| crystal | space group | system | theory | remark | result |
|---|---|---|---|---|---|
| rhombohedral lanthanum aluminum oxide | - | Mn diffusing interstitially, path: the lowest for long-range travel along one line, charge 0 | r²SCAN | rough, as the host's stress is far from linear; a rival form or path lies close; the supercell may bias an open shell's anisotropy; not checked against measurements | lowest eigenvalue of the saddle-point elastic dipole tensor relative to the orientation-averaged ground state (positive for lattice expansion) -6.4 eV; intermediate principal value of the saddle-point elastic dipole tensor relative to the orientation-averaged ground state (positive = expansive) -1.0 eV; ΔP_max, largest principal elastic dipole of the transition state after subtracting the orientation-averaged ground-state dipole (positive for dilatation of the crystal) 24.1 eV |
| LaF3 (0001) | - | ligand transfer F* + Ga(NMe2)3 → NMe2* + GaF(NMe2)2, which hands NMe2 to a top La atom (originally bonded to 9 F), 1.33 nm² cell | HSE06-D3(BJ)//r2SCAN+rVV10 | not checked against measurements | initial-state adsorption energy E_ads (negative values indicate binding) -1.90 eV; ΔE_rxn (separated reactants → separated products) 1.08 eV; final-state energy before desorption, relative to the separated reactants -0.45 eV; desorption energy of the volatile product 1.53 eV |
| tetragonal (P42/nmc) Hf0.5Zr0.5O2 with La on 12.5% of the cation sites, Ti on 6.25% of the cation sites and compensating vacancies on 3.12% of the O sites | - | stress-free, one quasi-random Hf13Zr13La4Ti2O62 cell | GGA-PBEsol | the same calculation in r2SCAN+rVV10 missed its lab check; the tetragonal cell is distorted, and is tetragonal only on average | one third of the trace of the static dielectric tensor at fixed strain 29.6; minimum principal static dielectric constant (clamped, constant strain) 26.6; middle eigenvalue of the static dielectric tensor at fixed strain 29.3; maximum principal value of the clamped static dielectric tensor (constant strain) 33.0 |
| tetragonal strontium titanium oxide | - | Ag_Ti center, net spin 1 μB at charge -2 and 0 μB at charge -3 | r²SCAN | depends on the cell's size; may include a distortion of the host itself; such values missed their lab check | emission linewidth at 0 K for hole capture by the -3 charge state 0.43 eV |
| the reaction CF3CO* → CCF3* + O* on Ir(100) | - | - | harmonic transition-state theory on r2SCAN+rVV10//rev-vdW-DF2 | the same calculation in rev-vdW-DF2 missed its lab check on barriers | log10(k1/s⁻¹), forward step, T = 200 °C 6.1; log10(k1/s⁻¹), forward step, T = 300 °C 7.3; log10(k1/s⁻¹), forward step, T = 400 °C 8.2; log10 of the site-normalized backward rate constant in s⁻¹ at unit coverages, 300 °C 3.9 |
| ordered AlSb0.5As0.5 | P-4m2, #115 | Si_Al center, an ordered alloy | DD-RSH-CAM | this method missed its lab check | highest stable charge state 1 e; q_min (lowest stable charge state) 0.00 e |
| amorphous In-Ga-Zn oxide (In:Ga:Zn = 1:1:2) | - | O atom (bonded to 2 In and 1 Ga; 3.96 Å from the defect) at interstitial H (charge -1; as a hydroxyl; nearest metals Zn at 2.5 Å, Zn at 2.6 Å, Ga at 2.7 Å, In at 2.9 Å and Zn at 3.0 Å) | r²SCAN | such values missed their lab check; a learned potential made the glass; metals trap two of the electrons, and in HSE06 such forms are almost never as stable as charge +1; includes a lasting rearrangement of the glass | oxygen-17 quadrupolar coupling C_Q 4.08 MHz; asymmetry parameter η of the electric field gradient tensor 0.68 |
| strontium difluoride | Fm-3m, #225 | fluorite-type structure, in tension along [100], other stresses relaxed | HSE06 on r2SCAN geometries | past the first instability in r2SCAN; on a coarse k-mesh that may miss the band edges | Eg at σ_max(r2SCAN) 4.04 eV |
| aqueous-phase H2O2 oxidation of the Si-Si bond in a Si(SiH3)(SnH3)(OH)-SiH3 cluster representing SiGeSn | - | 3 further explicit waters, etchant at 1 mol/L, multistep oxidation | PBE0-D3(BJ)/SMD//B3LYP-D4 | this method missed its lab check | activation free energy at 25 °C (largest rise from the reactants or any earlier minimum) 96.2 kJ/mol; lg(k/s⁻¹) per bond from Eyring theory at 25 °C and c(etchant) = 1 mol/L -4.1 |
| β-ZrF4(100) | - | ligand transfer F* + B(CH3)3 → CH3* + BF(CH3)2, which hands CH3 to a top Zr atom (originally bonded to 6 F), 1.54 nm² cell | r2SCAN+rVV10 | not checked against measurements | initial-state adsorption energy E_ads (negative values indicate binding) -0.34 eV; ΔE_rxn (separated reactants → separated products) 0.77 eV; final-state energy before desorption, relative to the separated reactants -0.12 eV; desorption energy of the volatile product 0.88 eV |
| Ga-doped rutile TiO2 with 2 Ga replacing Ti and 1 O vacancy per 8 formula units | - | lowest arrangement found, (101) film clamped to the lattice of MoO2, space group P1, the ideal rutile cell's axes | GGA-PBEsol | not checked against measurements; for one orientation of the dopants; the film keeps a shear from its dopants' order | cell length a 4.624 Å; lattice parameter b 4.848 Å; cell length c 2.935 Å |
| orthorhombic SBT | Cmc21, #36 | Ba_Ta center, in the growth that favours it most, with chemical potentials relative to the elements of -5.52 eV for Ba and -8.93 eV for Ta | r2SCAN with HSE06 band edges | not converged with the cell's size; not checked against measurements | E_form at the VBM (q = +1) 3.89 eV; E_form at the VBM (q = 0) 5.14 eV; E_form at the VBM (q = -1) 6.06 eV; E_form at the VBM (q = -2) 8.47 eV; E_form at the VBM (q = -3) 9.76 eV; midgap formation energy 4.11 eV |